According to HSE06, a sheet of Ge2S2TeSe has a calculated energy gap of 0.0 eV. According to PBE0@PBE, a (110)-oriented surface of cubic cesium hexafluoroaluminate in Fm-3m (13.0 Å film) has a calculated energy gap of 7.7 eV.